First-principles data

HSE06 predicts that ScAuGa (P63/mmc) has a computed band gap of 0.00 eV.
r2SCAN gives a neutral La vacancy (site 2 of 2) in La6P5S (C2/m) (36-atom cell, from the pure elements) a defect formation energy of 5.64 eV.
WC gives Sr2AgB2S6 (C2/m) a computed band gap of 0.00 eV.
r2SCAN predicts that a (11-20)-oriented surface of CsLaSTe (R3m) (11.2 Å thick) has a surface energy of 0.46 J/m².
PET-OMAD-S (machine-learned potential) predicts that P replacing Te in Ti2Te3 (R-3) (1 out of 18) has a substitution energy of 0.01 eV.
SG4 gives a (110)-oriented surface of ordered In0.5Ga0.5As (Amm2) (8.7 Å thick) (remark: doubtful: it includes the strain energy of another functional's geometry) a surface energy of 0.48 J/m².
SevenNet-l3i5 (machine-learned potential) predicts that ordered Hf0.25Ti0.75O2 (Immm) has a volume of 11.2 Å³ per atom.
r2SCAN gives BaZn3Ga4 (P4/mmm) a lattice constant a of 4.451 Å and a lattice constant c of 8.159 Å.
SevenNet-l3i5 (machine-learned potential) gives Fe3Co3Pt2Ni2 (P4mm) a shear modulus (Hill average) of 63.76 GPa, a Young's modulus (Hill average) of 168.4 GPa, an elastic constant C11 of 202.6 GPa, an elastic constant C12 of 102.5 GPa, an elastic constant C13 of 154.3 GPa and an elastic constant C33 of 214.2 GPa.
r2SCAN predicts that a (110)-oriented surface of Ti4CuZn (P4/mmm) (8.2 Å thick) has a mean distance to the nearest neighbour of 2.636 Å, a distance between the film's outermost nuclei of 6.237 Å and a shortest distance between two atoms of 2.554 Å.
MACE-MPA-0 (machine-learned potential) predicts that a (100)-oriented surface of orthorhombic SrCuO2 (7.2 Å thick) has a surface energy of 0.77 J/m².
r2SCAN predicts that neutral H at an interstitial site in MgCd2Zn3O6 (Pm) (24-atom host supercell, chemical potentials taken from the elemental phases) has a defect formation energy of 0.61 eV.